Calculated properties

Formula	Space group	System	Method	Remark	Net moment [μB/atom]
stannite Cu2MnSe4Sn	-	-	HSE	-	0.62
Ca3O4V	Cmmm	-	HSE	not the ground state	0.38
CCrN2Nb2	Immm	-3% biaxial strain parallel to (010)	HSE	-	0.00
FeNiPt	I4mm	-	r²SCAN	-	1.40
Y3Fe2Hg	P4/mmm	-	HSE	not the ground state	0.93
MgRhSc2	P4mm	at 6 GPa	optB86b-vdW	-	0.00
CoFeNi4Ta2	Cmmm	-	vdW-DF-cx	-	0.29
ZnCo3Ge2	P6/mmm	-	r²SCAN	-	0.37